We ran r2SCAN with semicore states on an O atom (bonded to 4 Zn at 1.89 to 2.19 Å) in amorphous ternary oxide containing gallium and zinc in a mole ratio of 1 to 5 (defect-free, quenched sample 1) (remark: such values missed their lab check; a learned potential made the glass) and found that its quadrupole coupling C_Q of ¹⁷O is -3.20 MHz.
We ran r²SCAN on an O atom (bonded to 3 Ga; 3.52 Å from the defect) at interstitial H (charge +1; as a hydroxyl; nearest metals Ga at 2.5 Å, Ga at 2.5 Å, Zn at 2.5 Å, Zn at 2.5 Å and Ga at 2.6 Å) in amorphous ternary oxide containing gallium and zinc in a mole ratio of 5 to 1 (remark: such values missed their lab check; a learned potential made the glass; includes a lasting rearrangement of the glass) and found that its quadrupole coupling C_Q of ¹⁷O is 5.53 MHz and its field-gradient asymmetry η is 0.77.
We ran r²SCAN on an O atom (bonded to 2 In and 2 Ga; 3.65 Å from the defect) at interstitial H (charge +1; as a hydroxyl; nearest metals In at 2.5 Å, In at 2.7 Å, Ga at 3.0 Å, In at 3.2 Å and In at 3.3 Å) in amorphous In-Ga-Zn-O (In:Ga:Zn = 1:4:1) (remark: such values missed their lab check; a learned potential made the glass) and found that its quadrupole coupling C_Q of ¹⁷O is -2.44 MHz and its field-gradient asymmetry η is 0.53.
When an O atom (bonded to 3 In and 1 Zn at 2.02 to 2.16 Å) in InGaZnO$_4$ in a low-density amorphous state at 4.75 g/cm³ (defect-free, quenched sample 6) is calculated with LAK on r2SCAN geometries (remark: such values missed their lab check; a learned potential made the glass; the sign means little, as η is near 1), the quadrupole coupling C_Q of ¹⁷O is 1.63 MHz.
When an O atom (bonded to 1 In, 1 Ga and 1 Zn; 2.09 Å from the defect) at interstitial H (charge -1; as a hydroxyl; nearest metals Ga at 2.7 Å, Zn at 2.7 Å, In at 2.9 Å, In at 2.9 Å and In at 3.1 Å) in amorphous In-Ga-Zn-O (In:Ga:Zn = 2:2:1) is calculated with r²SCAN (remark: such values missed their lab check; a learned potential made the glass; metals trap two of the electrons, and in HSE06 such forms are almost never as stable as charge +1), the quadrupole coupling C_Q of ¹⁷O is 4.83 MHz and the field-gradient asymmetry η is 0.29.
We ran LAK on r2SCAN geometries on an O atom (bonded to 1 In, 1 Ga and 1 Zn; 3.60 Å from the defect) at an O vacancy (charge +2; the missing O was bonded to 2 Ga and 1 Zn; nearest metals Zn at 2.2 Å, Ga at 2.3 Å, Ga at 2.3 Å, Ga at 3.0 Å and Ga at 3.2 Å) in amorphous In-Ga-Zn-O (In:Ga:Zn = 1:2:1) (remark: such values missed their lab check; a learned potential made the glass) and found that its quadrupole coupling C_Q of ¹⁷O is 3.98 MHz.
We ran LAK on r2SCAN geometries on an O atom (bonded to 3 Ga; 2.23 Å from the defect) at an O vacancy holding one H (charge +1; as H on metal; the missing O was bonded to 3 Ga; nearest metals Ga at 2.0 Å, Ga at 2.2 Å, Ga at 2.7 Å, Ga at 3.0 Å and Ga at 3.3 Å) in amorphous ternary oxide containing indium and gallium in a mole ratio of 1 to 5 (remark: such values missed their lab check; a learned potential made the glass; includes a lasting rearrangement of the glass) and found that its quadrupole coupling C_Q of ¹⁷O is 5.46 MHz.
We ran LAK on r2SCAN geometries on an O atom (bonded to 1 In and 3 Zn; 3.34 Å from the defect) at an O vacancy (charge +2; the missing O was bonded to 1 In and 3 Zn; nearest metals Zn at 2.4 Å, Zn at 2.4 Å, Zn at 2.4 Å, In at 2.6 Å and Zn at 3.1 Å) in amorphous In-Ga-Zn-O (In:Ga:Zn = 1:1:4) (remark: such values missed their lab check; a learned potential made the glass; includes a lasting rearrangement of the glass) and found that its quadrupole coupling C_Q of ¹⁷O is -2.27 MHz.